formula & system & theory & remark & result \\
\hline
dimerized Si(100)-(2×1) with one terminal Si-F bond per dimer atom & etch step (*Si)CF3 + HF(g) → *SiF + CHF3(g) (HF breaking the last C-Si back bond; once the site has reacted with 2 F2; C in place of the reacting Si atom), in-plane cell area of 1.18 nm² & r²SCAN+rVV10 & - & μ$_{⊥}$(TS) − μ$_{⊥}$(initial surface) per cell, positive toward the vacuum -0.08 e Å; Hirshfeld charge on the reacting Si atom at the transition state 0.14 e; Hirshfeld charge on the reacting C atom at the transition state 0.20 e; Hirshfeld charge on the reacting F atom at the transition state -0.18 e; Hirshfeld charge on the reacting H atom at the transition state 0.04 e \\
(0001) face of alpha-quartz SiO$_{2}$ bearing 9.7 geminal silanols per square nanometer & etch step (*O)2SiF2 + CF4(g) → (*O)SiF3 + *OCF3 (CF4 breaking the Si-O back bond), in-plane cell area of 1.44 nm² & r²SCAN+rVV10 & - & change in outward dipole moment per cell from the initial surface to the adsorbed products -0.08 e Å \\
AlN(0001), with three F for every four top Al atoms & etch step *AlF + HF(g) → *AlF-F + H (on 1 N) (HF splitting its H-F bond), 1.00 nm² cell, site where one nitrogen atom initially has bonds of 1.91, 1.91, 1.91 and 1.91 Å to aluminum & r²SCAN+rVV10 & the polar slab has an unscreened field & change in outward dipole moment per cell from the initial surface to the adsorbed products 0.06 e Å \\
Si$_{0.5}$Ge$_{0.5}$(100) fully covered by OH–Si–Ge–H dimers, with the adsorbates on alternating sides of the row & etch step (*Ge)(*GeH)(*Si)Si(OH) + H2O(g) → (*GeH)(*Si)Si(OH)2 + *GeH (H2O breaking the Si-Ge back bond), Si site, nearest neighbors before the step: O 1.66 Å, Si 2.36 Å, Ge 2.39 Å, Ge 2.47 Å, bond broken: 2.39 Å, cell area: 1.22 nm² & r²SCAN+rVV10 & one random arrangement of the alloy & μ$_{⊥}$(TS) − μ$_{⊥}$(initial surface) per cell, positive toward the vacuum 0.17 e Å; Hirshfeld charge on the reacting Ge atom at the transition state -0.09 e; Hirshfeld charge on the reacting Si atom at the transition state 0.26 e; Hirshfeld charge on the reacting O atom at the transition state -0.13 e; Hirshfeld charge on the reacting H atom at the transition state 0.10 e; change in outward dipole moment per cell from the initial surface to the adsorbed products -0.06 e Å \\
dimerized Ge(100)-(2×1) with one terminal Ge-H bond per dimer atom & etch step (*Ge)2(*GeH)GeH + HF(g) → (*Ge)2(*GeH)GeF + H2(g) (HF replacing H), in-plane cell area of 1.28 nm² & r²SCAN+rVV10 & - & μ$_{⊥}$(TS) − μ$_{⊥}$(initial surface) per cell, positive toward the vacuum -0.05 e Å; Hirshfeld charge on the reacting Ge atom at the transition state 0.17 e; Hirshfeld charge on the reacting F atom at the transition state -0.27 e; dipole moment change Δμ$_{z}$ per cell (z pointing out of the surface, after minus before the step, any volatile product removed) -0.22 e Å \\
a-Si$_{2}$N$_{2}$O slab carrying 1.7 NH$_{2}$, 3.4 OH and 3.4 NH per nm² of surface & etch step (*NH)(*O)SiF2 + HCl(g) → (*O)SiClF2···*NH2 (HCl adding across the Si-N back bond; once the site has reacted with 1 HF), Si site with initial bond lengths Si–F 1.58 and 1.60 Å, Si–O 1.62 Å, Si–N 1.68 Å, 1.18 nm² cell & r²SCAN+rVV10 & its edge-sharing tetrahedra may be unusually reactive; one patch of a glass that a learned potential made; one site of one small amorphous model; other bonds change too; the surface is metastable, as it has a lower form & change in outward dipole moment per cell from the initial surface to the adsorbed products -0.63 e Å \\
β-Si$_{3}$N$_{4}$(0001) with surface group densities of 6.0 nm⁻² for NH$_{2}$ and 6.0 nm⁻² for NH & etch step (*N)2(*NH)TiF + HF(g) → (*N)2TiF2···*NH2 (HF adding across the Ti-N back bond (to *NH); Ti in place of the reacting Si atom), in-plane cell area of 1.50 nm² & r²SCAN+rVV10 & - & change in outward dipole moment per cell from the initial surface to the adsorbed products -0.12 e Å \\
slab of GaP(001)-2×2 with an adlayer of H atoms & reaction GaCl(g) → GaCl* (adsorption of a growth species), one H on each dimer, 1.18 nm² cell & r²SCAN+rVV10 & - & change in the cell's outward dipole (with the molecule adsorbed, from the slab before adsorption) -0.07 e Å \\